Computed values

Calculations on La2SbF2Cl (P4mm) with PET-MAD-S 1.6 (machine-learned potential) yield a formation energy of -3.05 eV/atom.
Calculations on EuGeN2 (P3m1) (lattice parameters set to EuSnN2 values) with PBE yield a magnetic moment of 1.67 μB/atom.